First-principles data

rhombohedral Li5HF4 in R-3m by RS-DDH => calculated largest gap near EF 8.644 eV, calculated E_LUMO − E_HOMO 8.644 eV
rhombohedral AuSb in R-3m, (11-20) face, 6.1 Å thick layer by MVS => electronic density of states near the Fermi level (within about 0.2 eV) 0.550 states/eV per atom